DFT results

[DFT (PBEsol)] OTl2, two-dimensional (2D) nanosheet, 180°-twisted bilayer with Tl directly above non-interfacial Tl: interlayer binding energy of the bilayer = 0.164 J m⁻²
[PBE+D3(BJ)] MoSeTe, two-dimensional (2D) nanosheet, bilayer, 0° twist, Se at the hollow site (remark: doubtful): ionization energy = 4.12 eV
[PET-OMAD-S (machine-learned potential)] MoSSe, two-dimensional (2D) nanosheet (remark: doubtful: it includes the strain energy of another functional's geometry): formation energy = -0.83 eV per atom
[PET-OMat-S+D3(BJ) (machine-learned potential)] GaIn3S2SeTe (P3m1, No. 156), (1,1) superlattice: atomic volume = 28.0 Å³ per atom
[PET-OMat-S (machine-learned potential)] GaRe3 (I4/mmm, No. 139): atomic volume = 14.9 Å³ per atom
[DFT (PBEsol)] Fe2NbRu2Sc2Ta (P4mm, No. 99), (1,1) superlattice: formation energy = -0.37 eV per atom
[DFT (PBE)] Al2Ga2PAs2Sb (Cm), 2 + 2 superlattice: D_calc = 4.207 g/cm3, mean NN distance = 2.463 Å, a-axis length = 11.60 Å, b = 8.220 Å, c-axis length = 8.211 Å, conventional unit cell angle β = 90.00 deg
[DFT (r2SCAN)] Zn2SeS (P3m1), 2 + 2 superlattice: hole effective mass m_h* harmonically averaged over directions = 0.385 m0
[DFT (LDA)] Na2S3Sb2Te (Cm, No. 8): formation energy = -0.65 eV per atom
[DFT (PBEsol)] InO3Sc (P-3m1, No. 164), (2,2) superlattice: effective mass of electrons = 0.45 m0
[MACE-MPA-0 (machine-learned potential)] NbO8TaY2 (P2, No. 3), (1,1) superlattice: atomic volume = 12.7 Å³ per atom
[DFT (PBEsol)] Cl6LaY (P-6, No. 174): atomic volume = 24.3 Å³ per atom
[DFT (r2SCAN)] GeSeSnTe (P4mm, No. 99) (remark: doubtful: it includes the strain energy of another functional's geometry): formation energy = -0.20 eV per atom
[DFT (LDA)] GeS4Si (Pbcm, No. 57), (2,2) superlattice: effective mass of electrons = 0.64 m0
[LAK] BaO6SrZr2 (Pmma, No. 51), (2,2) superlattice (remark: doubtful): hole effective mass m_h* harmonically averaged over directions = 1.311 m0
[PBE+D3(BJ)] GaInSe2, two-dimensional (2D) nanosheet: calculated bandgap = 1.57 eV
[PET-OMat-S (machine-learned potential)] AsIn6N2P2Sb (P3m1, No. 156), (1,1) superlattice: bulk modulus = 58 GPa
[DFT (LDA)] InS, two-dimensional (2D) nanosheet, parallel-stacked bilayer, S on top of S: ionization energy = 6.38 eV
[DFT (PBE)] GePd2Si (Pmc2_1, No. 26), (1,1) superlattice (remark: doubtful: it includes the strain energy of another functional's geometry): formation energy = -0.46 eV per atom
[DFT (r2SCAN)] NbSi4Ta (F222, No. 22): formation energy = -0.47 eV per atom
[MACE-MPA-0 (machine-learned potential)] GeNa4O6Si (Cm, No. 8), (1,1) superlattice: Debye temperature Θ_D from the average sound velocity = 450.9 K
[HSE06@PBE] Bi2STe2, two-dimensional (2D) nanosheet, parallel bilayer, Te-on-S stacking: calculated lowest direct bandgap = 1.066 eV
[PET-MAD-S 1.6 (machine-learned potential)] In2PSb (P-4m2, No. 115): bulk modulus = 52 GPa
[optB88-vdW] S2Zr, two-dimensional (2D) nanosheet, 180°-twisted bilayer with S directly above non-interfacial S: calculated bandgap = 1.13 eV